DFT results

| Compound | Symmetry | Functional | Formation energy from the elements [eV per atom] |
|---|---|---|---|
| Rb<sub>2</sub>YIO<sub>6</sub> | Fm-3m | DFT (PBE) | -1.61 |
| MnCrSe<sub>2</sub>Br | Pnma | r2SCAN meta-GGA | -0.96 |
| W<sub>11</sub>B<sub>4</sub>P<sub>4</sub> | P-4m2 | r2SCAN meta-GGA | -0.18 |
| ZnAlCrO<sub>4</sub> | Imma | r2SCAN+U | -2.62 |
| CsScCrF<sub>6</sub> | I-4m2 | r2SCAN+U | -3.45 |
| K<sub>2</sub>Ag | P6/mmm | DFT (PBE) | 0.17 |
| Ba<sub>2</sub>NiTeO<sub>6</sub> | R-3m | r2SCAN meta-GGA | -2.12 |
| NbBe<sub>5</sub> | P6/mmm | r2SCAN meta-GGA | -0.21 |
| EuAlF<sub>5</sub> | C2/c | r2SCAN meta-GGA | -3.94 |
| Ti<sub>6</sub>SiSb | Pm-3 | r2SCAN meta-GGA | -0.43 |
| IrSeI | P3m1 | optB86b-vdW | -0.10 |
| TlWCl<sub>5</sub> | C2/m | r2SCAN meta-GGA | -1.05 |